Computed values

Q: What does HSE06 with spin–orbit coupling give for the junction between InₓAl₁₋ₓN (x = 0.3125) and AlₓGa₁₋ₓN (x = 0.375) on a (0001) ZnO substrate (remark: this method failed a lab check: barrier for holes)?
A: The hole barrier from the first layer into the second is -0.080 eV.

Q: What does HSE06 with spin–orbit coupling give for In0.125Al0.1875Ga0.6875N/In0.1875Al0.0625Ga0.75N on ZnO(0001) (remark: this method failed a lab check: barrier for holes)?
A: The hole barrier from the first layer into the second is -0.145 eV.